BeAg2SnTe3Se in P1; PET-OMAD-S (machine-learned potential); volume 28 Å³/atom
AgLi2NaS4Sr2 in Cm, no. 8; PET-OMat-S (machine-learned potential); volume 22 Å³/atom
Al2As5B2In in R3m, no. 160; r2SCAN; formation energy -0.1 eV/atom
1T-zirconium ditelluride, [1-100] axis strained by +4.5%, remaining dimensions unchanged; MS0; calculated band gap 0.0 eV
Bi4Te3 in R-3m, no. 166; GFN1-xTB (tight binding) (remark: without LO-TO splitting); highest zone-center phonon frequency 186 cm-1
Rb4SeTe in R-3m, no. 166, under biaxial strain of -2.4% in the (11-20) plane; GW (G0W0 from r²SCAN); calculated band gap 3.4 eV
NiPd2Ta in P4/mmm, no. 123, under biaxial strain of -1.2% in the (001) plane; PET-OMat-S (machine-learned potential) (remark: without LO-TO splitting); highest zone-center phonon frequency 220 cm-1
Cu2FeGa4 in I4/mmm, no. 139, under biaxial strain of -1% in the (100) plane; SG4; density of states within about 0.2 eV of the Fermi level 0.476 states/eV per atom; energy relative to the unstrained cell 2.376 meV/atom; mean in-plane stress, positive in tension -2.654 GPa
LaMn2Si2 in I4/mmm, no. 139; HSE06 (remark: doubtful); lowest optical phonon at the zone centre (negative if imaginary) 137.3 cm⁻¹
Be3Cd2MgSe6 in C2, no. 5; PBEsol; hole mass (harmonic mean over directions) 0.337 m_e; shear modulus (Hill average) 26.63 GPa; Young's modulus (Hill average) 69.96 GPa; highest zone-centre vibration of the computed cell 497.0 cm⁻¹; energy of mixing from BeMgSe2 and BeCdSe2 in the P-4m2 structure -1.568 meV/atom; Poisson's ratio (Hill average) 0.314
sodium azide (NaN3) in P4/mmm, no. 123; r2SCAN; volume 13 Å³/atom
P3W2 in P-6m2, no. 187; HSE06; formation energy -0.4 eV/atom
Bi2Si2O7 in C2/m, at 6 GPa; r2SCAN; calculated smallest direct gap 3.043 eV
RbScCdBr6 in P312; MACE-MPA-0 (machine-learned potential); bulk modulus 10 GPa
alpha-germanium selenide in Pnma, no. 62; vdW-DF-cx; lowest optical phonon at the zone centre (negative if imaginary) 44.33 cm⁻¹
AlLa2Y in I-4m2, no. 119; PET-MAD-S 1.6 (machine-learned potential) (remark: without LO-TO splitting); highest zone-center phonon frequency 214 cm-1
Br4Cl2Rb2Sn in C2/m, no. 12; r2SCAN; formation energy -1.6 eV/atom
P2Se4Ti3Zr in Pm, no. 6; rVV10; density of states within about 0.4 eV of the Fermi level 0.423 states/eV per atom; shear modulus (Hill average) 30.11 GPa; Young's modulus (Hill average) 75.88 GPa; highest zone-centre vibration of the computed cell 373.7 cm⁻¹; energy of mixing from Ti2PSe2 and Zr2PSe2 in the R-3m structure 15.01 meV/atom; Poisson's ratio (Hill average) 0.260
Ca2La2O2S3 in C2/m, no. 12; r2SCAN (remark: doubtful); hole mass (harmonic mean over directions) 1.029 m_e
titanium diboride (TiB2) in I4_1/amd, no. 141; vdW-DF3-opt2; formation energy -1.1 eV/atom; vs experiment: TiB2 (AlB2 type, P6/mmm): formation enthalpy = -323.84 kJ/mol (298 K)
AsGa2N in P3m1, no. 156; PET-OMat-S+D3(BJ) (machine-learned potential) (remark: without LO-TO splitting); highest zone-center phonon frequency 595 cm-1
SrAgP in P-6m2; r2SCAN; formation energy -0.8 eV/atom
Al4Pd5Zn in P4/mmm, no. 123; r²SCAN+rVV10; formation energy -0.8 eV/atom
SrEuPt2Ge6 in Amm2; PBEsol; lowest optical phonon at the zone centre (negative if imaginary) 68.87 cm⁻¹